C₉H₈O₄S (P-1), V_H, 2i site at (0.37, 0.62, 0.95), in equilibrium with the host's decomposition products
functional: r2SCAN+rVV10 with HSE06 band edges
remark: further charges may be stable
formation energy with Fermi level in mid gap: 0.93 eV

triiron nitride (C222₁), neutral V_N, μ_N at the N-rich limit
functional: r²SCAN
formation energy: 0.65 eV